Crystal; Space group; Theory; Result
C6H14O6; P21; r2SCAN+rVV10; "effective electron mass at 11° to the a direction 2.1 m_e; electron effective mass at 11° from c* 3.0 m_e; me* along b 3.3 m_e"
triclinic potassium titanium bromide KTiBr4; P-1; r2SCAN+U+rVV10; me*[001] 11 m_e
trigonal rubidium sodium hafnium fluoride RbNaHfF6; P-31c; r²SCAN; "in-plane (ab) electron effective mass 0.61 m_e; me*[001] 0.63 m_e"
monoclinic silver aluminum chloride AgAlCl5; C2/c; r2SCAN+rVV10; me*[001] 0.84 m_e
monoclinic C2H4AgN5O5; Cc; r2SCAN+rVV10; "me*[001] 6.5 m_e; electron effective mass along [100] 36 m_e"
monoclinic PmP3O9; Cc; r²SCAN; "me* along b 0.58 m_e; electron effective mass perpendicular to that direction 0.57 m_e"
tetragonal sodium zinc aluminum selenide NaZn2AlSe4; I-42m; r2SCAN+rVV10; "in-plane (ab) electron effective mass 0.18 m_e; me*[001] 0.19 m_e"
orthorhombic Sr6Co(CN2)2N3; P2_12_12; r²SCAN; "electron effective mass along [100] 0.89 m_e; me* along b 1.2 m_e; me*[001] 1.3 m_e"